Sn5S2SeTe2 (space group R-3m), +0.8% (0001) biaxial strain / optPBE-vdW / strain energy: 0.786 meV/atom / average in-plane stress (tensile positive): 0.553 GPa
LiNbRhAl (space group F-43m) / hybrid DFT (HSE06) / unit-cell edge length a: 6.095 angstrom / crystal density: 6.739 g/cm^3 / average distance from each atom to its closest neighbor: 2.639 angstrom
C24H12 (space group P21/c), at 6 GPa / HSE06+D3 / d_max from C to its first coordination shell: 1.412 angstrom / volumetric change: -20.16 %
Co5Ga4Al (space group P4/mmm), +1.5% uniaxial strain along [110] / MS-B86bl (remark: doubtful: the average over energy may be far from the value at the Fermi level itself, and can even change the other way) / near-Fermi-level density of states (DOS, window half-width ≈ 0.2 eV): 0.579 states/eV per atom